Calculated properties

Calculations on trigonal TiW$_3$CN$_3$ (P3m1) with MACE-MPA-0 (machine-learned potential) yield a wavenumber of the lowest-lying optical phonon at the Brillouin zone centre (negative if imaginary) of 33.68 cm^-1.
Calculations on orthorhombic PbCu$_2$O$_3$ (Cmmm) with r2SCAN meta-GGA yield an atomic volume of 13.7 Å^3/atom.
Calculations on hexagonal CoNi$_5$ (P-62m) with PET-OMat-S (machine-learned potential) (remark: without LO-TO splitting) yield a highest phonon wavenumber at q = 0 (without LO–TO splitting) of 291 cm^-1.
Calculations on rhombohedral SmAuO$_2$ (R-3m) with SCAN+rVV10 yield a net spin moment of 1.25 μ_B/atom.
Calculations on tetragonal ordered W$_{0.75}$Mo$_{0.25}$O$_3$ (I4mm) with EV93 yield an E$_{onset}$ (α = 10 μm⁻¹) of 1.960 eV, a reflectivity at 589 nm of 25.32 %, a RI at 589 nm of 2.887, a RI at 193 nm of 1.524 and an imaginary refractive index (193 nm) of 0.948.
Calculations on ZrZn2Sb (I-4m2) with PET-OMAD-S (machine-learned potential) yield a single-crystal elastic constant C44 of 65.15 GPa, a Poisson's ratio from the Hill-averaged bulk and shear moduli of 0.252, a longitudinal wave velocity of the polycrystalline aggregate of 4.732 km s⁻¹, a transverse wave speed c$_T$ in a polycrystalline solid of 2.723 km s⁻¹ and a Debye temperature Θ$_D$ from the average sound velocity of 342.4 K.
With DFT (PBEsol), we obtain for triclinic HfSnMo$_2$O$_{10}$ (P-1) a formation energy from the elements of -2.18 eV atom⁻¹.
With DFT (PBEsol), we obtain for ScCrFe2C (P4/mmm) (remark: doubtful) a D(E) averaged from about 0.2 eV below to about 0.2 eV above E$_F$ of 1.000 states/eV per atom.
Calculations on tetragonal K$_2$NiH$_4$ (I4/mmm) with r2SCAN meta-GGA yield a computed band-gap energy of 0.00 eV.
Calculations on tetragonal RuCoCuAl (P4mm) with HSE12s yield a computed band-gap energy of 0.00 eV.
Calculations on HgSnSeTe (Amm2) with r2SCAN+rVV10 yield a lattice constant a of 4.186 Å, a cell parameter along the b axis of 4.082 Å, a unit-cell parameter c of 13.29 Å, a D$_{calc}$ of 7.692 g/cm^3, an average distance from each atom to its closest neighbor of 2.813 Å and a shortest interatomic distance involving Hg of 2.926 Å.
Calculations on hexagonal ZrSe (P6$_3$/mmc) with PET-OMat-S (machine-learned potential) yield an incompressibility of 122 GPa.
Calculations on orthorhombic PbSnS$_2$ (Amm2) with rVV10 yield an electron band mass of 0.23 m₀.
Calculations on tetragonal Cu$_2$CoAl$_4$ (P4/mmm) with DFT (PBEsol) yield an atomic volume of 13.5 Å^3/atom.
Calculations on tetragonal Au$_2$InAsSe$_4$ (I-4) (on the lattice of Au2GaAsSe4) with HSE06 hybrid DFT yield an average distance from each atom to its closest neighbor of 2.563 Å and a ⟨d$_{NN}$⟩ (In site, 4-fold coordination) of 2.575 Å.
Calculations on hexagonal FePdS$_2$ (P-6m2) (-3% uniaxial strain along [0001]) with DFT (PBEsol) yield a lattice constant a of 3.080 Å, a D$_{calc}$ of 6.488 g/cm^3 and an average distance from each atom to its closest neighbor of 2.210 Å.
Calculations on orthorhombic YSeCl (Pmmn) with rev-vdW-DF2 yield an imaginary refractive index (193 nm) of 1.513.
Calculations on cubic RhSi$_2$ (Fm-3m) with DFT (PBEsol) yield an atomic volume of 14.9 Å^3/atom.
With HSE06 hybrid DFT, we obtain for CrIrGa (P3m1) an atomic volume of 14.2 Å^3/atom.
With DFT-LDA, we obtain for Cs3In3As2 (R-3m) (on the lattice of Cs3Li3As2) a D(E) averaged from about 0.2 eV below to about 0.2 eV above E$_F$ of 1.062 states/eV per atom.
With HSE06 hybrid DFT, we obtain for hexagonal CsAcS$_2$ (P6$_3$/mmc) a formation energy from the elements of -2.05 eV atom⁻¹.
With DFT-LDA, we obtain for tetragonal Ba$_2$PbGeO$_6$ (P4/mmm) a D(E) averaged from about 0.2 eV below to about 0.2 eV above E$_F$ of 0.341 states/eV per atom.
With vdW-DF-cx, we obtain for orthorhombic NiAu$_4$ (Immm) (on the lattice of PdAu4) a computed band-gap energy of 0.00 eV.
Calculations on monoclinic WMo$_2$S$_2$Se$_4$ (Cm) (-3.6% biaxial strain in the (001) plane, other dimensions held) with rev-vdW-DF2 yield a computed minimum vertical band gap of 1.234 eV.
With DFT (PBEsol), we obtain for tetragonal HfNi$_2$Al$_5$ (I4/mmm) an atomic volume of 14.2 Å^3/atom.
With DFT (PBEsol), we obtain for orthorhombic CaCl2 (Pnnm) (remark: without LO-TO splitting) a highest phonon wavenumber at q = 0 (without LO–TO splitting) of 246 cm^-1.
With rev-vdW-DF2, we obtain for monoclinic ordered W$_{0.5}$Mo$_{0.5}$S$_{0.5}$Se$_{1.5}$ (P2$_1$/m) (at 1 GPa) a harmonic mean of the directional hole effective masses of 0.891 m₀.
With HSE06 hybrid DFT, we obtain for a sheet of TiSSe (+4% uniaxial strain in its plane, at right angles to a shortest lattice vector) (remark: doubtful: the step to a band edge, which was taken from another method's bands, may not hold here) a computed band-gap energy of 0.00 eV.
With r2SCAN meta-GGA, we obtain for cubic AuIn$_2$ (Fm-3m) a D(E) averaged from about 0.2 eV below to about 0.2 eV above E$_F$ of 0.331 states/eV per atom and a mean Fermi velocity ⟨v$_F$⟩ of 12.17 10⁵ m/s.
Calculations on tetragonal NpPd$_2$Si$_2$ (I4/mmm) (+3.6% biaxial strain in the (110) plane) with DFT-LDA (remark: not the ground state) yield a net spin moment of 0.75 μ_B/atom.
With HSE06+D3, we obtain for monoclinic C$_{22}$H$_{14}$N$_2$ (P2$_1$/c) an electron band mass of 1.49 m₀.
With HSE06 hybrid DFT, we obtain for orthorhombic Ni$_2$Cu$_7$Sn$_3$ (Imm2) a D(E) averaged from about 0.4 eV below to about 0.4 eV above E$_F$ of 0.259 states/eV per atom.